Calculated properties

HSE06 hybrid DFT run on orthorhombic MgSnN2 [Pna2_1, no. 33] finished: a = 5.902 Å, b-axis length = 6.867 Å, c = 5.461 Å, density ρ = 5.133 g/cc, average nearest-neighbor distance = 2.064 Å, minimum interatomic distance = 2.055 Å
r2SCAN meta-GGA run on trigonal In5GaAsSb5 [P3m1, no. 156], tellurium substitutional on arsenic, 1 in every 4 substituted finished: a = 4.558 Å, c = 22.38 Å, mean dopant-site bond length (CN = 4) = 2.962 Å, change in cell volume per atom = 1.506 %